DFT results

crystal; space group; functional; remark; result
In2BAsSb2; P3m1, No. 156; PBE; doubtful; "Young's modulus E in the Hill approximation 38.01 GPa; Poisson's ratio (Voigt–Reuss–Hill average) 0.370; theoretical Vickers hardness (H_v, empirical model) 2.094 GPa; v_L (polycrystal) 3.521 km s⁻¹; polycrystalline shear wave velocity 1.597 km s⁻¹; Debye temperature from elastic constants 175.6 K"
ordered Mg0.5Zn0.5Se; R-3m, No. 166; PBE; doubtful: the cell is unstable against strain in DFT; "Young's modulus E in the Hill approximation 43.58 GPa; Poisson's ratio (Voigt–Reuss–Hill average) 0.390; v_L (polycrystal) 4.120 km s⁻¹; polycrystalline shear wave velocity 1.751 km s⁻¹; Debye temperature from elastic constants 216.7 K"
BaPbOS; R3m; PBE; doubtful: the cell is unstable against strain in DFT; "Young's modulus E in the Hill approximation 35.53 GPa; Poisson's ratio (Voigt–Reuss–Hill average) 0.378; v_L (polycrystal) 3.201 km s⁻¹; polycrystalline shear wave velocity 1.419 km s⁻¹; Debye temperature from elastic constants 162.1 K"